Calculated properties

Formula & Symmetry & Functional & Lattice mismatch strain on Fe(001) (best symmetry-preserving match) [%] & Area of the smallest cell lattice-matched to iron (001) to within 2% [Å²] & ε$_{misfit}$ for the best simple lattice match to Fe(001) without symmetry breaking [%] & in-plane strain for the best simple epitaxial match to the iron (001) substrate [%] \\
\hline
RaAcFe2O5 & P4/mmm & r2SCAN meta-GGA & 0.5 & 16 & 0.5 & 0.5 \\
Sr2MgMn2As2O2 & I4/mmm & r2SCAN meta-GGA & 1.2 & 16 & 1.2 & 1.2 \\
Mn$_2$MgCa$_2$As$_2$O$_2$ & I4/mmm & r2SCAN meta-GGA & 1.2 & 16 & 1.2 & 1.2 \\
MnNdAsO & P4/nmm & r2SCAN meta-GGA & 0.4 & 16 & 0.4 & 0.4 \\